We ran HSE on a fluorine–silicon defect pair (F_C–Si_C) in 4H-SiC (4H polytype, charge 0, spin 1/2, on the quasi-cubic site of C and the quasi-cubic site of C, about C1 symmetry, nucleus: Si with 3 C at 1.86 to 1.88 Å, with the most spin) (remark: the isotropic part lacks core polarization) and found that its ²⁹Si isotropic hyperfine coupling constant is -419 MHz and its axial spin-dipolar term b of the ²⁹Si A-tensor (A∥ = a_iso + 2b) is -55.8 MHz.